Calculated properties

Within r2SCAN meta-GGA, ordered Ba$_{0.75}$Sr$_{0.25}$O (space group Pm$\bar{3}$m) is found to have a volume of 20.4 Å³ per atom.
ZnMnO$_{2}$ (space group Pna2$_{1}$) was studied in r2SCAN meta-GGA, where its volume equals 12.4 Å³ per atom.